Calculated properties

With RPBE on r2SCAN geometries, we obtain for a Li$_{\mathrm{i}}$ center in hexagonal NbSi$_2$ (P6$_2$22) (remark: not checked against measurements) a heat of solution of Li from bulk lithium of 2.39 eV.